Computed values

Ga3Al2N3As2 (Cm) by PET-OMat-S (machine-learned potential) -> formation energy -0.42 eV/atom
SrAuP (P-6m2), Ca_Sr center (site 1 of 2), 1 of 12 replaced by r2SCAN -> density of states within about 0.4 eV of the Fermi level 0.168 states/eV per atom
indium gallium zinc oxide (InGaZnO4) (R3m) by HISS -> computed widest gap near the Fermi level 4.124 eV, computed gap between filled and empty levels 4.124 eV [experiment: InGaZnO4 (R-3m): band gap = 3.5 eV (single crystal)]
Ti2V2C3 (C2/m), (001) surface, 9.9 Å film by r2SCAN (remark: doubtful: it includes the strain energy of another functional's geometry) -> surface energy 2.42 J/m2
ScInAl (P-6m2), neutral In-on-Al antisite, 36-atom cell, from the pure elements by PBEsol -> formation energy 0.21 eV
(11-20) TiTaZnC surface (R3m), 4.6 Å thick by PBEsol+DMFT -> computed band gap 0.00 eV
TiRhCu (I4mm), Cu_Ti^0 center, 27-atom host supercell by r2SCAN -> density of states within about 0.4 eV of the Fermi level 0.521 states/eV per atom
Eu4NiPtCu2Al8 (Cm) by SevenNet-l3i5 (machine-learned potential) -> bulk modulus 59 GPa
Sr2Ag4SnGe3 (C222), Pb substituting for Ag (site 1 of 3), 1 in 12 by PBEsol -> density of states within about 0.4 eV of the Fermi level 0.359 states/eV per atom
(11-20) La2NiCuGe2 surface (P-6m2), 6.2 Å thick by LDA (remark: doubtful: it includes the strain energy of another functional's geometry) -> surface energy 1.46 J/m2
TiNiGe (P4/nmm), Nb_Ti center, 1 of 8 replaced by HSE06 -> density of states within about 0.4 eV of the Fermi level 0.360 states/eV per atom
Ti3WSi4 (Pmmm) by LDA -> density of states within about 0.4 eV of the Fermi level 0.610 states/eV per atom
magnesium orthovanadate (Mg3V2O8) (Cmce), Bi_Mg center (site 2 of 2), 1 of 6 replaced by r2SCAN -> substitution energy 6.00 eV
(100) CaRh2GaSi surface (P4/nmm), 6.2 Å thick by r2SCAN -> computed band gap 0.00 eV
GST-124 (GeSb2Te4) (Pbam), freestanding sheet, layer number N = 1 by HSE06 -> ionization potential 4.41 eV
(101) gamma-CuTi-type TiAg surface, 13.5 Å thick by HISS -> computed band gap 0.00 eV
ScAg3Al2 (P63/mmc), Al_Sc^0 center, 36-atom host supercell by PBEsol -> density of states within about 0.4 eV of the Fermi level 0.425 states/eV per atom
(100) TiAlN surface (I-4m2), 4.2 Å thick by PBEsol -> surface energy 1.29 J/m2
(101) Sr4IrAu surface (P4/mmm), 8.5 Å thick by r2SCAN -> density of states within about 0.2 eV of the Fermi level 0.420 states/eV per atom
(110) LaCu2SnSb surface (P4/nmm), 4.4 Å thick by BEEF-vdW (remark: doubtful) -> density of states within about 0.2 eV of the Fermi level 0.534 states/eV per atom
Pt5NiGe4 (Amm2), V_Pt^0 center (site 1 of 3), 30-atom host supercell by r2SCAN -> density of states within about 0.4 eV of the Fermi level 0.382 states/eV per atom
CaMg2Cu2 (I4/mmm) by r2SCAN+rVV10 -> density of states within about 0.4 eV of the Fermi level 0.439 states/eV per atom
Nb5Co (Cmmm) by PBEsol -> volume 16.2 Å³/atom
(100) AuInTe2 surface (P21), 20.5 Å thick by PBEsol -> computed band gap 0.38 eV
Sr2ZrO4 (Pbam) by r2SCAN -> formation energy -3.39 eV/atom
ZrRhAs (P31m), As_Rh^0 center, 27-atom host supercell by r2SCAN -> mean outward shift of the defect site's first shell of neighbours 0.270 Å, largest shift of a host atom 0.350 Å
W (Pm-3n), (311) surface, 4.4 Å film by HSE06 (remark: doubtful: it includes the strain energy of another functional's geometry) -> surface energy 3.85 J/m2 [experiment: W (bcc, Im-3m): mean surface energy = 2.8 J/m²]
Y2Ag2Sn (P4/mbm) by r2SCAN -> lattice constant a 7.796 Å, lattice constant c 3.904 Å, density 7.170 g/cm³, mean distance to the nearest neighbour 2.911 Å, shortest distance between two atoms 2.773 Å
(10-10) Mg3RhCu2 surface (P-3m1), 15.2 Å thick by HSE06 -> work function 3.77 eV
D022 titanium trialuminide by SOGGA -> density of states within about 0.4 eV of the Fermi level 0.448 states/eV per atom
Ti2TaB6 (P6/mmm), Ga substituting for B, 1 in 18 by LDA -> density of states within about 0.4 eV of the Fermi level 0.239 states/eV per atom
(010) Li2TeS3 surface (P21/c), 17.0 Å thick by HSE06 -> ionization potential 6.86 eV